Q: What does LAK on r2SCAN geometries give for an O atom (bonded to 2 Ga and 1 Zn; 3.46 Å from the defect) at interstitial H (charge +1; as a hydroxyl; nearest metals Ga at 2.4 Å, Ga at 2.5 Å, Ga at 2.5 Å, Ga at 2.6 Å and Zn at 2.8 Å) in a-InGaZnO<sub>4</sub> at a low density of 5.24 g/cm³ (remark: such values missed their lab check; a learned potential made the glass)?
A: The C_Q (e²qQ/h) of ¹⁷O is 5.22 MHz.